r²SCAN ΔSCF on r²SCAN+rVV10 geometries gives a Si atom (bonded to 3 O and C, and to O of the surface) of intact adsorbed Si(nPr)(OMe)3 on hydroxylated ($\bar{1}$11) face of monoclinic-phase HfO$_2$ bearing 2.3 terminal and 2.3 bridging OH groups per square nanometer (adsorption density 0.76 nm⁻²) (remark: its lab check passed, but had no case like this) a core-level Si 2p3/2 binding energy (from the vacuum level of the adsorbate-free surface, calibrated to one measured line) of 107.08 eV.
r2SCAN gives an O atom (neighbours Ga at 1.89 Å (which has 4 O), Zn at 1.96 Å (4 O), Zn at 2.02 Å (4 O), Ga at 2.09 Å (3 O); 3.23 Å from the defect) at an O vacancy holding one H (charge -1; as H on metal; the missing O was bonded to 2 Ga and 1 Zn; nearest metals Ga at 1.6 Å, Zn at 1.7 Å, Ga at 2.1 Å, Ga at 3.1 Å and Zn at 3.5 Å) in InGaZnO$_4$ quenched into the amorphous state at 3 K ps⁻¹ (remark: such values missed their lab check; a learned potential made the glass; it may ionize in a larger cell; metals trap two of the electrons, and in HSE06 such forms are almost never as stable as charge +1; the sign means little, as η is near 1) a quadrupole coupling C_Q of ¹⁷O of 2.80 MHz and a field-gradient asymmetry η of 0.98.
harmonic transition-state theory on rev-vdW-DF2 predicts that *CH$_3$N → *CH$_3$ + *N over Mo(110) (remark: this method missed its lab check on barriers) has a log10 of the forward rate constant in s⁻¹ (200 °C) of -2.5, a log10 of the forward rate constant in s⁻¹ (300 °C) of 0.3, a log10 of the forward rate constant in s⁻¹ (400 °C) of 2.2 and a log10 of the backward rate constant in s⁻¹ (300 °C, per site at unit coverages) of -4.5.
r²SCAN+rVV10 predicts that Al-doped m-HfO$_2$ (P21/c), 6.25 cat% Al, with 1.56% compensating O vacancies (polar-phase (111) in-plane lattice, ε$_∥$ = 0%, this phase in its lowest-energy epitaxial orientation, single quasirandom Hf$_{30}$Al$_2$O$_{63}$ supercell) (remark: the monoclinic phase is strongly distorted) has an effective coordination number of Al of 4.8, a mean bond length of Al of 1.883 Å, an effective coordination number of Hf of 6.1, a mean bond length of Hf of 2.107 Å, an effective coordination number of O of 3.1 and a mean bond length of O of 2.092 Å.
ωB97X-D3(BJ) predicts that gaseous W(OH)2⁺ (quartet, cation of: dihydroxotungsten) has a zero-point energy of 0.739 eV, a lowest harmonic wavenumber of 42 cm-1 and a highest harmonic wavenumber of 3874 cm-1.
rev-vdW-DF2 predicts that an adsorbed layer of CH on Si-terminated Mo$_3$Si(110) (slab cell with a surface area of 1.35 nm²) has a work function (8.9 per nm²) of 4.17 eV, a mean Bader charge per adsorbate (8.9 per nm²) of -1.27 e, a work function (11.8 per nm²) of 4.20 eV and a mean Bader charge per adsorbate (11.8 per nm²) of -1.26 e.
RPBE//rev-vdW-DF2 gives O$_2$(a) → 2 O(a) over Rh(211) (remark: it probably has a faster way to split) an activation barrier from the adsorbed reactant of 0.22 eV and an energy of the transition state relative to the gas-phase reactant of -1.42 eV.
HSE06 on r²SCAN geometries (VASP) gives Ga_Si at the (111) intrinsic stacking fault in Si (space group Fd$\bar{3}$m) (q = -1, with respect to the same defect in the bulk) (remark: not checked against measurements; may be wrong, to judge by measurements) a site energy (0.4 Å from the fault's middle, in hexagonal stacking) of -0.039 eV and a site energy (2.8 Å from the fault's middle, in hexagonal stacking) of -0.035 eV.
PBEsol gives rutile TiO$_2$ ((101) film at -0.5% biaxial strain, space group P21/c, the ideal rutile cell's axes) (remark: not checked against measurements; its symmetry isn't settled) a lattice constant a of 4.581 Å, a lattice constant b of 4.570 Å, a lattice constant c of 2.942 Å, a volume per formula unit of 30.80 Å³ and a largest deviation of a cell angle from 90° of 0.4 degrees.
B3LYP-D4/C-PCM predicts that the second transition state for In–P bond cleavage in In(OH)$_2$(H$_2$O)-PH$_2$ (InP cluster model) by HCl in aqueous solution (3 further explicit waters, etchant at 1 mol/L, its parts already together, a path on which the metal first binds the new group; at this point: H transfer) has a In-P distance (bond to the leaving group) of 2.533 Å and a magnitude of the imaginary frequency of 1093 cm-1.
RPBE//r²SCAN+rVV10 gives the reaction HCl(g) → HCl(surface, split or whole) on hydroxylated α-Al2O3(0001), with 15.3 bridging OH per nm², after adsorbing 1.5 HCl per nm² (1.37 nm² cell) (remark: not checked against measurements) a mean reaction energy (from zero up to this coverage) of -0.43 eV and a mean reaction energy (from 0.7 per nm² up to this coverage) of -0.32 eV.
r²SCAN on r²SCAN+rVV10 geometries predicts that a substrate-free Hf$_{0.5}$Zr$_{0.5}$O$_2$ film with a thickness of 6 cation layers, cut parallel to the (010) plane of the polar Pca21 crystal (polar axis c, Hf and Zr in alternate planes, with 1 × (3 O replaced by 2 N) on each face per 27 Å² cell) (remark: not checked against measurements) has a surface energy (mean of both faces, relative to the crystal and free NH3 and H2O at 0 K) of 4.99 J/m2, an energy relative to the bulk monoclinic (P21/c) phase and free NH3 and H2O at 0 K of 1434.2 meV per cation, an energy of the crystal that it was cut from relative to the bulk monoclinic (P21/c) phase of 54.6 meV per cation, an energy change from the bare film (per 3 O replaced by 2 N, taking up NH3 and giving off H2O, negative if favorable) of 5.026 eV and a magnitude of the difference between its faces' vacuum levels of 1.39 eV.
transition-state theory on r²SCAN-D4//PBE0-D3(BJ) gives the gas-phase reaction Mo(NtBu)2(NMe2)2 + NH3 → Mo(NtBu)2(NH2)(NMe2) + HNMe2 (remark: not checked against measurements; the barrier from the reactants' complex may be much higher) a log10 of the rate per molecule in s⁻¹ under 100 Pa of the co-reactant (200 °C) of -2.6, a log10 of the rate per molecule in s⁻¹ under 100 Pa of the co-reactant (300 °C) of -1.7 and a log10 of the rate per molecule in s⁻¹ under 100 Pa of the co-reactant (400 °C) of -1.1.
harmonic transition-state theory on rev-vdW-DF2 gives the dissociation of SiBrCl* into SiBr* and Cl* on the Si-terminated TiSi(210) surface (lattice parameters b < c < a) (remark: this method missed its lab check on barriers) a log10 of the forward rate constant in s⁻¹ (200 °C) of 11.2, a log10 of the forward rate constant in s⁻¹ (300 °C) of 11.5, a log10 of the forward rate constant in s⁻¹ (400 °C) of 11.7 and a log10 of the backward rate constant in s⁻¹ (300 °C, per site at unit coverages) of 11.5.
r²SCAN+rVV10 gives zinc-blende-type ZnO alloyed with Mg at a cation fraction of 4.17% (zero pressure, one Zn$_{46}$Mg$_2$O$_{48}$ SQS) a mean Bader charge of Zn of 1.28 e, a mean Bader charge of Mg of 1.73 e and a mean Bader charge of O of -1.30 e.
r2SCAN gives a Si dangling bond with three C neighbors and an added H atom near the 4H-SiC(0001)/Al$_2$O$_3$ interface (0.9 Å deep in 4H-SiC, interface 1, Si-face (0001) 4H-SiC/Al$_2$O$_3$) (remark: one site in one model; a lower structure may be missing; the same calculation in HSE06 missed its lab check) a binding energy (positive if bound) relative to a free H atom (charge 0 before and after) of 3.77 eV, a binding energy (positive if bound) relative to a free H atom (Fermi level at the VBM of 4H-SiC) of 2.63 eV, a binding energy (positive if bound) relative to a free H atom (Fermi level at mid-gap of 4H-SiC) of 3.77 eV and a binding energy (positive if bound) relative to a free H atom (Fermi level at the CBM of 4H-SiC) of 3.29 eV.